DFT results

| Crystal | Case | Functional | A_iso(¹³C) [MHz] | Axial component b of the carbon-13 hyperfine tensor (A∥ = a + 2b) [MHz] | Integrated spin magnetization in the atom's Voronoi volume [electrons] | Local s-channel spin population (PAW-sphere projection) [electrons] | Local p-channel spin population (PAW-sphere projection) [electrons] |
|---|---|---|---|---|---|---|---|
| diamond cubic Si | C_Si-Bi_Si associate, charge 0, spin 1/2, about C3v symmetry, nucleus: C with 3 Si at 1.93 Å and 1 Bi at 2.60 Å, part of the defect and with the most spin | HSE | 122 | 27.5 | 0.312 | 0.022 | 0.160 |